Calculated properties

A C atom (bonded to 3 H and Hf, and to 2 Mo of the surface) of intact adsorbed HfCp2Me2 on bare Mo(110) slab (coverage 0.89 per nm²) was studied in r2SCAN on r2SCAN+rVV10 geometries (remark: partly dissociated, with a bond stretched by over 18%; at best metastable, as a reacted form is lower), where its ground-state partial charge on C from Bader analysis equals -0.49 e, its atoms-in-molecules (AIM) charge on C with the core vacancy present and its charge counted equals -1.21 e and its adsorbate Bader electron gain in the core-hole state (overstates charge transfer) equals 0.75.

A C atom (in C7H9Ru; bonded to 3 H and C) of the adsorbed product of the step O-H* + Ru(EtCp)2 → O-Ru(EtCp)* + EtCpH on (0001)-oriented α-Al$_{2}$O$_{3}$ with its surface hydroxylated to 15.3 bridging OH per nm² (coverage 0.73 per nm²) was studied in r2SCAN on r2SCAN+rVV10 geometries (remark: the product may have lower forms), where its ground-state partial charge on C from Bader analysis equals 0.05 e, its atoms-in-molecules (AIM) charge on C with the core vacancy present and its charge counted equals -1.10 e and its adsorbate Bader electron gain in the core-hole state (overstates charge transfer) equals 0.11.